First-principles data

compound; space group; method; remark; mixing energy relative to Sn3SiO8 and Sn3SiSe8 in the C222 structure [meV per atom]
Sn3SiSeO7; C2; GGA-PBEsol; doubtful: the cell and its end members may not have kept one structure; 153.3
monoclinic Sn3SiSe5O3; C2, #5; GGA-PBEsol; doubtful: the cell and its end members may not have kept one structure; 280.6